{"formula": "perovskite TiYO3", "case": "P_{O} center (5-fold site), 1/24 substitution", "xc": "PBEsol+DMFT", "maximum long-time d-shell magnetic moment in the paramagnetic phase [μB]": 0.900, "largest instantaneous d-shell magnetic moment [μB]": 1.390}
{"formula": "Cr2B", "sg": "I4/mcm", "case": "Cl substituting for B, 12.5% Cl", "xc": "PBEsol+DMFT", "maximum long-time d-shell magnetic moment in the paramagnetic phase [μB]": 0.287, "largest instantaneous d-shell magnetic moment [μB]": 1.984}
{"formula": "Ru2Ni3Al5", "sg": "Cmmm", "xc": "PBEsol+DMFT", "maximum long-time d-shell magnetic moment in the paramagnetic phase [μB]": 0.102, "largest instantaneous d-shell magnetic moment [μB]": 1.347, "QP mass enhancement": 1.202}
{"formula": "GaMnGe", "sg": "P4/nmm", "case": "As_{Ge} center, 1/8 substitution", "xc": "PBEsol+DMFT", "maximum long-time d-shell magnetic moment in the paramagnetic phase [μB]": 2.544, "largest instantaneous d-shell magnetic moment [μB]": 2.989}
{"formula": "Zn3Pt", "case": "film, in (100) orientation,, thickness ~8 Å, Co replacing the outermost Pt atoms", "xc": "PBEsol+DMFT", "maximum long-time d-shell magnetic moment in the paramagnetic phase [μB]": 0.775, "largest instantaneous d-shell magnetic moment [μB]": 1.392, "QP mass enhancement": 2.041}
{"formula": "Au6Zn8Sn", "sg": "R-3", "case": "Co substituting for Zn (6-fold site), 1 in 16", "xc": "PBEsol+DMFT", "maximum long-time d-shell magnetic moment in the paramagnetic phase [μB]": 1.891, "largest instantaneous d-shell magnetic moment [μB]": 1.973}
{"formula": "CuO2Br", "case": "(11-20) film, about 9 Å thick (on the ordered crystal's own axes), with Ni for the outermost Cu", "xc": "PBEsol+DMFT", "maximum long-time d-shell magnetic moment in the paramagnetic phase [μB]": 1.071, "largest instantaneous d-shell magnetic moment [μB]": 1.538, "QP mass enhancement": 2.986}
{"formula": "RuO2", "sg": "Pa-3", "xc": "PBEsol+DMFT", "maximum long-time d-shell magnetic moment in the paramagnetic phase [μB]": 0.525, "largest instantaneous d-shell magnetic moment [μB]": 1.677}